* Ti2V2Si2C (Cm): DFT-r2SCAN average DOS within approximately ±0.4 eV of the Fermi level 0.606 states/eV per atom
* tetragonal Mg₅Pb₃S₄Se₂Te₂ (I4mm): DFT-PBEsol average DOS within approximately ±0.4 eV of the Fermi level 0.041 states/eV per atom
* tetragonal Al₂NiO₄ (I4₁/amd), H substituting for O, 1 in every 16 substituted: DFT-HSE06 average DOS within approximately ±0.4 eV of the Fermi level 0.000 states/eV per atom, total spin magnetic moment of the cell 7 μ_B, maximum atom-resolved spin moment 1.731 μ_B
* orthorhombic CuLaNi₃ (Imma): MS-PBEl average DOS within approximately ±0.4 eV of the Fermi level 0.861 states/eV per atom
* orthorhombic C₄NbZr₃ (Cmmm), Mn substituting for Zr (site 1 of 2), 1 in every 12 substituted: BEEF-vdW average DOS within approximately ±0.4 eV of the Fermi level 0.289 states/eV per atom, degree of spin polarisation around EF 7.07 %, total spin magnetic moment of the cell 2.96 μ_B, maximum atom-resolved spin moment 2.964 μ_B
* Nb12PtSn3 (Pmmm), neutral Sn vacancy (site 1 of 2), 32-atom cell: TM average DOS within approximately ±0.4 eV of the Fermi level 1.131 states/eV per atom
* orthorhombic Al₂Cu₄Nb₅Rh₄Ti (Fmm2): DFT-PBEsol average DOS within approximately ±0.4 eV of the Fermi level 0.733 states/eV per atom, energy of mixing ΔE_mix (reference states: Ti₃Rh₂Cu₂Al and Nb₃Rh₂Cu₂Al, both in space group Pmm2) -2.781 meV per atom
* ZrIrSn (P-62c): rev-vdW-DF2 average DOS within approximately ±0.4 eV of the Fermi level 0.383 states/eV per atom